compound  system  theory  remark  result
gaseous RuOBr2  name: dibromooxoruthenium  ωB97M-V without VV10//ωB97X-D3(BJ)  a ground state's spin is unsure  dipole moment 0.80 D
gaseous ZnH(SMe)  -  PBE0-D3(BJ)  -  dipole moment 1.45 D; HOMO energy -6.70 eV; theoretical HOMO-LUMO gap 5.73 eV; zero-point energy 118.8 kJ/mol; standard entropy at 298 K 312 J/(mol K); harmonic wavenumber of the strongest infrared band 1978 cm-1